Simulation summary

r2SCAN meta-GGA predicts that orthorhombic Ir1 Si1 Zr1 in Pnma has a plasma energy of 2.9 eV, a root mean square Fermi speed of 0.31 ×10⁶ m/s, a states of both spins at Fermi level of 0.56 per eV per atom, an electron phonon coupling lambda of 0.69, a transport electron phonon coupling of 0.73 and a phonon energy below which half of the transport coupling lies of 14 meV.

PBEsol with spin–orbit coupling gives Zr2SnC MAX phase in P63/mmc a plasma energy (a) of 5.1 eV and a plasma energy (c) of 3.6 eV.

r2SCAN meta-GGA predicts that tetragonal La1 Ni2 P2 in I4/mmm has a plasma energy of 4.5 eV, a root mean square Fermi speed of 0.45 ×10⁶ m/s, a states of both spins at Fermi level of 0.61 per eV per atom, an electron phonon coupling lambda of 0.74, a transport electron phonon coupling of 0.74 and a phonon energy below which half of the transport coupling lies of 13 meV.

r2SCAN meta-GGA predicts that Ti4Ga3Al in Pmmm has a plasma energy of 4.9 eV, a root mean square Fermi speed of 0.47 ×10⁶ m/s, a states of both spins at Fermi level of 0.64 per eV per atom, an electron phonon coupling lambda of 0.34, a transport electron phonon coupling of 0.37 and a phonon energy below which half of the transport coupling lies of 22 meV.

r2SCAN meta-GGA gives HfTi2N3 in Immm a plasma energy (a) of 6.9 eV, a plasma energy (b) of 7.8 eV and a plasma energy (c) of 6.2 eV.

PBEsol with spin–orbit coupling predicts that tetragonal Ge2 Ir2 Sr1 in I4/mmm has a plasma energy of 3.8 eV, a root mean square Fermi speed of 0.63 ×10⁶ m/s, a coupling weighted logarithmic mean phonon energy of 14 meV, a coupling weighted root mean square phonon energy of 17 meV, a lambda times mean square phonon energy of 68 meV² and a phonon energy below which half of lambda lies of 13 meV.

r2SCAN meta-GGA gives rocksalt InAs in Fm-3m a plasma energy of 6.8 eV, a root mean square Fermi speed of 0.85 ×10⁶ m/s, a states of both spins at Fermi level of 0.56 per eV per atom, an electron phonon coupling lambda of 1.11, a transport electron phonon coupling of 1.59 and a phonon energy below which half of the transport coupling lies of 9.4 meV.

r2SCAN meta-GGA predicts that V5RhSi2 in P-4m2 has a plasma energy of 3.9 eV, a root mean square Fermi speed of 0.33 ×10⁶ m/s, a coupling weighted logarithmic mean phonon energy of 28 meV, a coupling weighted root mean square phonon energy of 30 meV, a lambda times mean square phonon energy of 510 meV² and a phonon energy below which half of lambda lies of 29 meV.